Simulation summary

With r2SCAN, we obtain for the ZrTi2C (010) surface (space group Cmmm, no. 65) a γ_surf of 1.95 J/m².
Calculations on the (112) surface of TiRhSi (space group Pnma) with r2SCAN yield a γ_surf of 2.12 J/m².
With r2SCAN, we obtain for the TiGeO4 (100) surface (space group Cmmm, no. 65) a γ_surf of 0.81 J/m².
With r2SCAN, we obtain for the ThAl4C4 (130) surface (space group I4/m, no. 87) a γ_surf of 1.53 J/m².
With r2SCAN, we obtain for the CdIn2GeN4 (120) surface (space group Pmn21, no. 31) a γ_surf of 1.48 J/m².
With r2SCAN, we obtain for the Nb2Cr2C3 (101) surface (space group C2/m, no. 12) a γ_surf of 2.04 J/m².
Calculations on the Ag3SnTe3 (2-1-13) surface (space group R-3, no. 148) with r2SCAN+rVV10 yield a γ_surf of 0.38 J/m².
With r2SCAN, we obtain for the (01-18) surface of AgHf4N3 (space group R-3m) a γ_surf of 1.66 J/m².
Calculations on the (102) surface of LaSnO (space group P4/nmm) with r2SCAN yield a γ_surf of 0.73 J/m².
Calculations on the In4SnS4 (111) surface (space group Pa-3, no. 205) with r2SCAN (remark: perhaps lowered by a distortion) yield a γ_surf of 0.61 J/m².
With r2SCAN, we obtain for the LiNb2O5 (100) surface (space group Cmcm, no. 63) a γ_surf of 0.88 J/m².
Calculations on the La3Mg7Tl4 (201) surface (space group C2/m, no. 12) with r2SCAN yield a γ_surf of 0.88 J/m².